Computed values

compound & symmetry & case & functional & remark & ³⁵Cl nuclear quadrupole coupling constant e²qQ/h [MHz] & η$_Q$ & spin density integrated over the atom's Voronoi cell [electrons] & integrated d spin density inside the atomic PAW sphere [electrons] \\
\hline
monoclinic ZrO2 & P21/c & Cl on O's site next to Si on Zr's site, charge 0, spin 1/2, on the O site with 3 Zr at a mean 2.09 Å, about C1 symmetry, nucleus: Cl with 1 Si at 2.35 Å, 2 Zr at 2.54 Å and 1 O at 2.70 Å, part of the defect, 2.54 Å from the atom with the most spin & hybrid DFT (HSE06) & this charge is never the stable one & -20.7 & 0.61 & 0.009 & 0.002 \\